First-principles data

Formula	Symmetry	System	Functional	Remark	Surface energy [J/m²]
Sr2InSb2F	#132	(110) surface	r2SCAN+rVV10	-	0.53
Ba5O4Te	#63	(130) surface	r2SCAN	-	0.38
ZnSb2O4	#135	(100) surface	r2SCAN	-	0.37
B20 FeGe	#198	(210) surface	r2SCAN	-	1.22
Aurivillius-phase SrBi2Ta2O9	#36	(100) surface	r2SCAN	-	0.95
La3Th2Ge3	#193	(10-10) surface	r2SCAN	-	0.93
K3HgInTeS3	#14	(010) surface	r2SCAN	-	0.25
K2HgSnS4	#121	(100) surface	r2SCAN+rVV10	-	0.36
ScHf2Ge4VSe12	#5	(010) surface	r2SCAN+rVV10	-	0.49
Ir3CuGa6	#156	(0001) surface	r2SCAN	-	1.26
Pd3Pb3Bi4	#220	(211) surface	r2SCAN+rVV10	-	0.62
SF6	P-3m1	(21-30) surface	r2SCAN+rVV10	-	0.11
Pt19Ag6Au5B4	Pm	(001) surface	r2SCAN	-	1.03
Tb2CdS4	#62	(101) surface	r2SCAN	-	0.71
clinopyroxene CaNiGe2O6	-	(010) surface	r2SCAN+U	-	0.95
CaAl3SiN5	#4	(20-1) surface	r2SCAN	-	1.89
MgCdS2	#92	(100) surface	r2SCAN+rVV10	-	0.49
Zr6CN3	#146	(2-1-16) surface	r2SCAN	-	2.12
Th2Te3Se3	#6	(001) surface	r2SCAN	-	0.04
Na2(NH3)H2	#8	(110) surface	r2SCAN+rVV10	-	0.24
In3AsSe3	#8	(20-1) surface	r2SCAN	may be polar	0.45
CaSi2Se5	Cmce	(100) surface	r2SCAN	-	0.18
LuGeSe3	#14	(100) surface	r2SCAN+D4	-	0.25
Rh2As	#225	(331) surface	r2SCAN+rVV10	-	2.01
NbNi6Al	#221	(211) surface, spin-unpolarized	r2SCAN	-	2.65
TbMgPd	#189	(11-20) surface, alternative termination	r2SCAN	-	1.12
BaMg2N2	#164	(0001) surface	r2SCAN+rVV10	-	0.84
Ba2Sr3O(O2)4	#5	(30-1) surface	r2SCAN	-	0.57
WFeAl2Si2	#22	(011) surface, spin-unpolarized	r2SCAN	-	2.14
Cu2Ti5O12	#14	(010) surface	r2SCAN+U+rVV10	-	1.24
Mg15HfBeSi15As24P8	#1	(1-10) surface	r2SCAN	-	0.78
As2SeS2	C2/m	(40-1) surface	r2SCAN+rVV10	-	0.26